Simulation summary

formula; case; method; remark; transition level above valence band of orthorhombic Hf0.5Zr0.5O2 (+2/+1) [eV]
missing oxygen atom near the interface of o-Hf0.5Zr0.5O2(100) on a-Al2O3; 0.7 angstroms inside the Al2O3 (amorphous) from interface 1; HSE06; "one site in one model; a lower structure may be missing; this method missed its lab check"; 4.42